formula & symmetry & system & functional & result \\
\hline
laitakarite (Bi4Se3) & R-3m & +3% biaxial strain in the (11-20) plane, other dimensions held & PBE+D3(BJ) & strain energy E$_{s}$ 14.06 meV/atom; avg. in-plane stress (+ = tension) 2.330 GPa \\
Ba$_{2}$CaWS$_{6}$ & I4/m & (100)-plane biaxial strain: +2% & vdW-DF2 & strain energy E$_{s}$ 5.555 meV/atom; avg. in-plane stress (+ = tension) 1.619 GPa \\
MoTe2 & - & sheet, +2.4% biaxial strain in its plane & DFT-PBE & strain energy E$_{s}$ 12.11 meV/atom; mean in-plane stress (σ$_{xx}$ + σ$_{yy}$)/2 (negative in compression) 2.242 N/m \\
ordered Sc$_{0.5}$In$_{0.5}$N & R$\bar{3}$m & -0.8% [0001] uniaxial strain & PET-MAD-S 1.6 (machine-learned potential) & strain energy E$_{s}$ 0.731 meV/atom; axial stress under uniaxial loading (tensile positive) -2.575 GPa \\
ordered Ta$_{0.25}$Nb$_{0.75}$As$_{0.5}$P$_{0.5}$ & Cm & (010)-plane biaxial strain: +2.25% & DFT-PBEsol & strain energy E$_{s}$ 13.55 meV/atom; avg. in-plane stress (+ = tension) 6.216 GPa \\
h-BN & - & +2.4% [11$\bar{2}$0] uniaxial strain & GFN1-xTB (tight binding) & strain energy E$_{s}$ 12.27 meV/atom; axial stress under uniaxial loading (tensile positive) 17.58 GPa \\
ordered Ge$_{0.25}$Si$_{0.75}$ & P3m1 & (10$\bar{1}$0)-plane biaxial strain: -2% & Tersoff (force field) & strain energy E$_{s}$ 9.987 meV/atom; avg. in-plane stress (+ = tension) -3.963 GPa \\
Mg2Cu2SiGeO8 & Imm2 & +3.6% biaxial strain in the (100) plane, other dimensions held & MACE-MPA-0 (machine-learned potential) & strain energy E$_{s}$ 30.34 meV/atom; avg. in-plane stress (+ = tension) 12.26 GPa \\
sphalerite ZnSe & - & (001)-plane biaxial strain: -3% & DFT-PBEsol & strain energy E$_{s}$ 11.42 meV/atom; avg. in-plane stress (+ = tension) -2.645 GPa \\
ordered CdSe$_{0.5}$Te$_{0.5}$ & P3m1 & (0001)-plane biaxial strain: +0.8% & bond-order (force field) & strain energy E$_{s}$ 1.091 meV/atom; avg. in-plane stress (+ = tension) 0.686 GPa \\
TaNb$_{2}$VO$_{10}$ & Amm2 & (100)-plane biaxial strain: +2% & PET-OMat-S (machine-learned potential) & strain energy E$_{s}$ 8.779 meV/atom; avg. in-plane stress (+ = tension) 3.921 GPa \\
InGa$_{2}$P$_{3}$ & I$\bar{4}$m2 & +2.25% biaxial strain in (110), no Poisson relaxation & PET-OMat-S (machine-learned potential) & strain energy E$_{s}$ 10.76 meV/atom; avg. in-plane stress (+ = tension) 3.193 GPa \\